Simulation summary

Q: What does CCSD(T)//ωB97X-D3(BJ) give for the gas-phase dissociative ionization e⁻ + B(vinyl)2 → B(vinyl)⁺ + C2H3 + 2 e⁻ (remark: not checked against measurements)?
A: The thermochemical reaction threshold ΔE(0 K) is 12.46 eV.

Task: estimate the RPBE on rescaled r2SCAN geometries result for interstitial N in Ti [P63/mmc] (under 1 bar each of NH3 and H2, if no compound forms) (remark: the same calculation in r2SCAN missed its lab check on heats of solution; beyond the dilute limit, so only a formal value).
Answer: log₁₀ ceq (dissolved N atoms per host atom, T = 100 °C) 40.1, log₁₀ ceq (dissolved N atoms per host atom, T = 400 °C) 22.7 and log₁₀ ceq (dissolved N atoms per host atom, T = 800 °C) 14.9

Q: What does r2SCAN ΔSCF on r2SCAN+rVV10 geometries give for a surface Ta atom (bonded to H and 5 N; 0.6 Å below the adsorbate-free surface's top heavy atom; one of 2 alike) beside intact adsorbed SiH4 on structurally distorted (100)-oriented cubic TaN with a bare surface (θ = 0.65 nm⁻²) (remark: its lab check passed, but had no case like this; the thin slab distorts; the surface is metastable, as it has a lower form; the slab is probably too thin, so it may be 0.4 eV off; its calibration, in a metal, may not carry over; at best metastable, as a reacted form is lower)?
A: The Fermi-referenced Ta 4f7/2 XPS binding energy calibrated to a single measured peak is 23.80 eV.

Task: estimate the a collision-limit estimate on ωB97M-V//PBE0-D3(BJ) result for the gas-phase reaction BCl2(NHiPr) → BCl2 + NHiPr (remark: not checked against measurements).
Answer: log₁₀ of the upper-bound high-pressure-limit rate coefficient in s⁻¹ at 200 °C -41.4, log₁₀ of the upper-bound high-pressure-limit rate coefficient in s⁻¹ at 300 °C -30.6 and log₁₀ of the upper-bound high-pressure-limit rate coefficient in s⁻¹ at 400 °C -23.1

Q: What does DFT-r2SCAN give for molybdenum [#229] (uniaxial strain ⊥ (100), zero transverse strain) (remark: past the first instability in r2SCAN)?
A: The in-plane normal stress in the [010] direction at the highest stress (tensile positive, compressive negative) is 29.9 GPa, the in-plane normal stress perpendicular to [010] at maximum stress (tension positive) is 29.9 GPa, the shortest interatomic distance d(Mo–Mo) at the highest stress for pairs that were neighbours before straining is 3 Å and the maximum Mo-Mo distance at maximum stress among pairs that are neighbors at zero strain is 4.00 Å.

Q: What does transition-state theory on RPBE give for a single Ru adatom on Co(0001) with Ga in a quarter of its top layer (remark: not checked against measurements; the added element's arrangement is assumed; the prefactor is assumed, and may be tenfold off)?
A: The single-path rate of place exchange between adatom and surface atom at 25 °C is 1.1e-07 s⁻¹, the single-path rate of place exchange between adatom and surface atom at 100 °C is 0.00080 s⁻¹, the single-path rate of place exchange between adatom and surface atom at 250 °C is 19 s⁻¹ and the single-path rate of place exchange between adatom and surface atom at 400 °C is 5100 s⁻¹.

Q: What does rev-vdW-DF2 give for a parallel-oriented MoSe2 bilayer during a lateral shift of its top layer from AbA BcB to AbA CaC stacking (ε_biaxial = -2%, registry given bottom first, anions in caps) (remark: not checked against measurements)?
A: The a (constrained to the lattice constant of an identically strained monolayer) is 3.228 Å, the change in electrostatic potential difference across the slab (vacuum above minus vacuum below) is 93.2 mV, the switchable 2D polarisation (half the magnitude of the change in vertical dipole per unit area) is 0.412 pC/m, the C11 component of the monolayer's 2D stiffness tensor is 134.7 N/m and the C12 component of the monolayer's 2D stiffness tensor is 28.0 N/m.

Task: estimate the LAK on r2SCAN geometries result for an In atom (neighbours O at 2.07, 2.09, 2.14, 2.24 and 2.28 Å; nearest metal In at 3.23 Å; 2.23 Å from the defect) at an O vacancy holding one H (charge 0; as H on metal; the missing O was bonded to 1 In, 1 Ga and 2 Zn; nearest metals In at 1.7 Å, In at 2.2 Å, In at 2.3 Å, Zn at 2.9 Å and Ga at 3.4 Å) in non-crystalline In–Ga–Zn oxide with [In]:[Ga]:[Zn] = 4:2:3 (remark: a learned potential made the glass; this form is never the stable one in HSE06).
Answer: site-projected s spin magnetisation (PAW sphere) 0.000 electrons, on-site p spin magnetisation within the PAW radius 0.004 electrons and on-site d spin population (PAW sphere) 0.007 electrons

Q: What does binary-encounter-Bethe (BEB) theory on Hartree-Fock orbitals with an ωB97M-V threshold give for gaseous Ru(allyl)Cl(CO)2 (name: (allyl)dicarbonylchlororuthenium) (remark: not checked against measurements; Hartree-Fock's electronic state may differ from DFT's)?
A: The electron-impact TICS at 10 eV is 0.185 Å², the electron-impact TICS at 12 eV is 0.884 Å², the electron-impact TICS at 15 eV is 2.80 Å², the electron-impact TICS at 20 eV is 6.47 Å², the electron-impact TICS at 30 eV is 12.7 Å² and the electron-impact TICS at 50 eV is 18.3 Å².

Task: estimate the rev-vdW-DF2 result for an ordered monolayer of the alkyne C6H10 (R-C≡CH → RCC* + ½ H2, R = butyl) on clean TiN(100) surface (molecules packed at 3.2 per nm², 2 to a cell) (remark: this kind of calculation missed its lab check; such changes were mostly too negative).
Answer: ΔWF upon coating 0.73 eV

Q: What does r2SCAN+rVV10//rev-vdW-DF2 give for CH2CHO* → CH2CO* + H* on Ir(111) (remark: the same calculation in rev-vdW-DF2 missed its lab check)?
A: The barrier height from the adsorbed reactant to the transition state is 0.11 eV.

Task: estimate the HSE06-D3(BJ)//r2SCAN+rVV10 result for the reaction O-[C5H10F3Si]* + Ru(EtCp)2 → O-Ru(EtCp)* + [C5H10F3Si]EtCp (Ru(EtCp)2 = bis(ethylcyclopentadienyl)ruthenium) at a full inhibitor layer of (dimethylamino)dimethyl(3,3,3-trifluoropropyl)silane (bound by SiMe2(C2H4CF3)(NMe2) + H* → SiC5H10F3* + C2H7N; 0.7 per nm²) on methylated amorphous SiO2 (a model of SiOCH), with 2.8 Si-CH3 and 1.4 OH per nm² (1.45 nm² cell) (remark: not checked against measurements; one patch of a glass that a learned potential made; the slab may have a lower form).
Answer: ΔE_rxn (separated reactants → adsorbed products) 2.46 eV and reaction energy from the separated reactants to the separated products 3.69 eV

Q: What does rev-vdW-DF2//r2SCAN+rVV10 give for HfCl4 adsorbed on a full inhibitor layer of ethanol (bound by EtOH → C2H5O* + ½ H2; 4.7 per nm²) on bare Cu(111) slab (A = 1.48 nm² per cell) (remark: not checked against measurements)?
A: The E_ads of the molecule (negative = bound) is -0.31 eV.

Q: What does DD-r2SCAN give for the vacancy-F pair (Va_Ga–F_N) in wurtzite gallium(III) nitride [#186] (overall spin moment 1 μB when the defect charge is 0, 0 μB when it is -1) (remark: such values missed their lab check)?
A: The emission linewidth at 0 K for electron capture by the 0 charge state is 0.44 eV and the full width at half maximum of the emission band at 0 K for hole capture at charge -1 is 0.38 eV.

Task: estimate the HSE06-D3(BJ) on r2SCAN+rVV10 geometries result for a bilayer of GaSe-type Ga2SSe (Se-Ga-Ga-S from the bottom) on H-MoTe2 midway between AbA BaaB and AbA CbbC stacking (sites lettered from the bottom, anions in capitals, strained to a common lattice) (remark: not checked against measurements; sensitive to the layer spacing, which this method didn't relax).
Answer: energy relative to AbA BaaB stacking 34.20 meV per unit cell

Q: What does HSE06-D3(BJ)//r2SCAN+rVV10 give for the reaction Hf* + WCl6(g) → [1 W in Hf's place, with 2 Cl adsorbed]* + HfCl4(g) at a top Hf atom (originally bonded to 6 O) on clean (-111) facet of m-HfO2 (surface area of 1.31 nm² per cell) (remark: not checked against measurements)?
A: The reaction energy for the conversion step is -2.24 eV.

Task: estimate the DFT-r2SCAN result for interstitial F in rutile GeO2 [P42/mnm] (in the lowest form on its migration path) (remark: a rival form or path lies close; not checked against measurements).
Answer: relaxation volume in charge state +1 with the Fermi level at the valence band maximum 11.8 Å^3 and relaxation volume for q = +1, EF at the CBM 20.0 Å^3

Q: What does PBEsol ΔSCF on r2SCAN geometries give for B at an interstitial site (B_i) in 4H-silicon carbide (4H polytype, charge +1, atom: C with 1 B at 1.74 Å and 4 Si at 1.93 to 1.97 Å, 1.7 Å from the defect) (remark: such values missed their lab check)?
A: The carbon 1s core-electron binding energy minus its value at the same site in the defect-free lattice is 1.38 eV and the C 1s binding energy minus its site-averaged value in the defect-free lattice is 1.35 eV.

Q: What does DD-PBE0 give for the N_O defect in a-In-Zn-O (In/Zn = 1/5) (O site, originally CN = 4 with r(O–Zn) = 1.94, 1.96, 1.96, 2.03 Å) (remark: a learned potential made the glass; not checked against measurements, and a related check on crystals missed; a single hole may be bound too weakly; one site in one model)?
A: The effective U of the defect is -0.06 eV.

Q: What does HSE06-D3//r2SCAN+rVV10 give for HCOOH/fluorinated α-Al2O3(0001) (15.3 bridging F nm⁻²) (undissociated, 0.73 molecules/nm²) (remark: not checked against measurements)?
A: The energy of adsorption, negative when adsorption is favorable is -0.26 eV.

Q: What does r2SCAN+rVV10//rev-vdW-DF2 give for the reaction Mo(NH3)* → Mo(NH2)* + H* on Mo/N-terminated β-Mo2N(001) (remark: this method puts whole depositions too far uphill)?
A: The ΔEr (each adsorbed species calculated separately) is -0.69 eV.

Q: What does RPBE//rev-vdW-DF2 give for NH2 adsorbed on Rh(111) with an Cl precoverage of 4.0 nm⁻² (in-plane cell area 1.01 nm²) (remark: the same calculation in rev-vdW-DF2 missed its lab check on clean surfaces)?
A: The energy of formation from NH3(g) and H2(g) is 0.26 eV and the change in adsorption energy relative to the clean surface (positive = weaker binding) is 0.18 eV.

Task: estimate the B2GP-PLYP-D3(BJ)//ωB97X-D3(BJ) result for the electron-induced heterolytic cleavage TiOF2 → TiF2⁺ + O⁻ in the gas phase (remark: not checked against measurements).
Answer: thermochemical reaction threshold ΔE(0 K) 13.45 eV

Task: estimate the r2SCAN+rVV10 result for layered hexagonal (held flat) Al0.75Sc0.25N with P on 8.33% of the anion sites (zero pressure, one Al36Sc12P4N44 SQS) (remark: not checked against measurements).
Answer: ΔE relative to wurtzite 216.3 meV per formula unit